Calculations on substitutional Sc on the Hf site neighboring substitutional F on the O site in HfZrO4 (HZO) (space group Pc) (ordered alloy, lowest-energy configuration for each charge state) with DFT-HSE06 (remark: not checked against measurements) yield a minimum eigenvalue of the elastic dipole tensor P(q = -2), electron chemical potential at the VBM (positive for a defect that expands the host) of -1.1 eV, an intermediate principal component of the defect elastic dipole in charge state -2, Fermi energy at the valence-band maximum, positive for a defect that expands the host of 12.8 eV and a highest elastic dipole principal value for the defect with charge -2, Fermi level at the top of the valence band (expansion positive) of 14.1 eV.
Calculations on an S atom (in SH; bonded to H, and to 2 La of the surface; accepting an H bond from O) of the adsorbed product of the step OH* + H2S → SH* + H2O on hydroxylated hexagonal La2O3(0001) with a surface OH concentration of 10.0 × 10¹⁴ cm⁻² (at a coverage of 0.83/nm²) with r²SCAN ΔSCF on r²SCAN+rVV10 geometries (remark: not checked against measurements; one of several forms of this termination; the surface is metastable, as it has a lower form; the product may have lower forms) yield an initial-state term of ΔE_B(S 2p3/2) relative to S attached to 2 H in H2S gas of -2.47 eV.